Calculated properties

We ran vdW-DF2 on Al3 Ga2 In1 P5 Sb1 (No. 146) (remark: doubtful: it includes the strain energy of another functional's geometry) and found that its formation energy is -0.45 eV atom⁻¹. We ran HSE12 on a 2D sheet of S1 Te1 W1 (No. 51) (3 ML) and found that its computed E_gap is 1.66 eV. We ran hybrid DFT (HSE06) on Al8 Cu4 La1 (No. 71) and found that its density of states within about 0.4 eV of the Fermi energy is 0.226 states/eV per atom. We ran r2SCAN+rVV10 on GaSn2Sb (I-42d) and found that its density of states within about 0.4 eV of the Fermi energy is 0.063 states/eV per atom.